r²SCAN gives Hf8CuAu3 (space group P4/mmm) a G of 63 GPa and an E-modulus of 165 GPa. r²SCAN gives ScAlTe (space group P4/nmm) a G of 30 GPa and an E-modulus of 78 GPa. r²SCAN predicts that Cu6Al19S32 (space group Cm) has a G of 29 GPa and an E-modulus of 74 GPa. r²SCAN gives NiFe2AsTe2 (space group Pm) a G of 12 GPa and an E-modulus of 30 GPa. r²SCAN predicts that GaAlO3 (space group Pna21) has a G of 99 GPa and an E-modulus of 255 GPa. r²SCAN gives Ca3MgHfSi3O12 (space group Ia-3) a G of 82 GPa and an E-modulus of 206 GPa. r²SCAN predicts that GeNb2Mo4S12 (space group Pnnm) has a G of 39 GPa and an E-modulus of 95 GPa. r²SCAN predicts that Dy5Tm3Ir2In2 (space group F-43m) has a G of 33 GPa and an E-modulus of 87 GPa. r2SCAN+rVV10 predicts that CdGa2Se4 (space group C222_1) has a G of 14 GPa and an E-modulus of 38 GPa. r²SCAN predicts that DyPtIn (space group P-62m) has a G of 34 GPa and an E-modulus of 92 GPa. r²SCAN gives K6Li4Ba5Mg5H30 (space group P1) a G of 26 GPa and an E-modulus of 62 GPa. PBEsol predicts that Hf2Zr2C3Bi2 (space group P-3m1) has a G of 33 GPa and an E-modulus of 87 GPa. r²SCAN gives Ti11Si6Te2 (space group Cmce) a G of 86 GPa and an E-modulus of 211 GPa. r2SCAN+rVV10 predicts that NaBiTeSe (space group R3m) has a G of 21 GPa and an E-modulus of 53 GPa. r²SCAN gives Cd2B2O5 (space group P-1) a G of 33 GPa and an E-modulus of 90 GPa. r²SCAN predicts that Tb6Zr6N11 (space group P-31m) has a G of 131 GPa and an E-modulus of 321 GPa. r²SCAN gives CaYNiGa3 (space group Cm) a G of 43 GPa and an E-modulus of 108 GPa. r2SCAN+rVV10 gives Al2SbAs (space group C2) a G of 38 GPa and an E-modulus of 95 GPa. r²SCAN gives MgTi36SnSi16N18 (space group P-6m2) a G of 121 GPa and an E-modulus of 299 GPa. r²SCAN gives SiNF (space group Pca2_1) a G of 42 GPa and an E-modulus of 99 GPa. r²SCAN gives Sr2Ca2Cu(PO4)3 (space group I-4) a G of 43 GPa and an E-modulus of 109 GPa. r²SCAN predicts that Al2Si2B2O5N2(PO4)(OH) (space group P1) has a G of 28 GPa and an E-modulus of 71 GPa. r²SCAN gives Li3NbO4 (space group C2/m) a G of 58 GPa and an E-modulus of 145 GPa. r²SCAN predicts that Pt5Cd3 (space group P4/mmm) has a G of 53 GPa and an E-modulus of 145 GPa. r²SCAN predicts that SrNdGaO4 (space group P4/nmm) has a G of 70 GPa and an E-modulus of 179 GPa. r²SCAN predicts that La3AsS3 (space group P213) has a G of 39 GPa and an E-modulus of 99 GPa. r²SCAN gives Mg2TiSnO6 (space group R3) a G of 86 GPa and an E-modulus of 220 GPa. r2SCAN+rVV10 gives Na5O2(OH) (space group Cmc2_1) a G of 19 GPa and an E-modulus of 50 GPa. r²SCAN predicts that AgCuI2 (space group I-42d) has a G of 9 GPa and an E-modulus of 25 GPa. r²SCAN predicts that Fe3Pd5Al (space group C2) has a G of 52 GPa and an E-modulus of 143 GPa. r²SCAN predicts that Be2SiC2 (space group P-4m2) has a G of 222 GPa and an E-modulus of 496 GPa. r²SCAN predicts that ZnAl12 (space group P6_3/m) has a G of 42 GPa and an E-modulus of 108 GPa.